Simulation summary

r2SCAN+U predicts that Sr3Cr2HfO9 [C2] has an average partial charge on strontium by Bader partitioning of 1.63 e, an average partial charge on chromium by Bader partitioning of 2.10 e, an average partial charge on hafnium by Bader partitioning of 2.63 e and an average partial charge on oxygen by Bader partitioning of -1.30 e.
r²SCAN gives Ba3Zn2Si4 [C2/m] an elastic tensor component C46 of -4.6 GPa.
r2SCAN+rVV10 predicts that rhombohedral ordered YSb0.5P0.5 [R-3m] has a cell volume per atom of 25.9 Å3/atom.
r²SCAN gives orthorhombic CuMgAs [Pnma] an electron DOS effective mass of 0.33 m₀, an effective conduction band density of states (300 K) of 4.8e+18 cm^-3, an energy separation to the next conduction band of 0.00 eV, a hole effective mass m_p* of 0.21 m₀, a valence band DOS mass of 0.74 m₀ and a 300 K effective density of valence-band states N_V of 1.6e+19 cm^-3.
r²SCAN gives RbCaCuH4 [P21/m] an electron effective mass m* of 0.67 m₀.
r2SCAN+rVV10 gives monoclinic Bi2PdBa4Sb2 [C2/m] an effective hole mass parallel to b of 0.16 m₀, a hole effective mass at 24° from the c* axis of 0.42 m₀ and an effective mass of holes at an angle of 9° to [10−1] of 0.80 m₀.
r2SCAN shifted to the HSE06 gap gives Ag2RhF8 [C2/m] a RI at 589 nm (along b) of 2.46, a refractive index (589 nm, 20° from c) of 2.99 and a n(589 nm) at 15° from the a axis of 6.45.
r²SCAN gives Zr2BS [R-3m] an E_f of -1.36 eV atom⁻¹.
r2SCAN+rVV10 gives orthorhombic InLa4SbN [Cmcm] an average partial charge on lanthanum by Bader partitioning of 1.37 e, an average partial charge on indium by Bader partitioning of -1.83 e, an average partial charge on antimony by Bader partitioning of -1.84 e and an average partial charge on nitrogen by Bader partitioning of -1.81 e.
r2SCAN+rVV10 shifted to the HSE06 gap predicts that cubic GaTlFr2Cl6 [Fm-3m] has a threshold energy for direct absorption of 10 per micrometer of 4.02 eV, an optical absorption coefficient for vertical transitions at a wavelength of 589 nm of 0.00 per μm and an ideal solar cell efficiency for a 0.5 μm thick absorber with direct absorption only of 0.0 %.
r2SCAN+U predicts that triclinic CaMnP2O7 (calcium manganese pyrophosphate) [P-1] has an elastic tensor component C45 of 10.2 GPa, an elastic tensor component C46 of 0.8 GPa and an elastic tensor component C56 of -1.3 GPa.
r²SCAN predicts that Sr3Si5 [Cmcm] has a worst-axis resistivity scaling figure of merit ρ_0 × λ of 38.4 ×10⁻¹⁶ Ω m².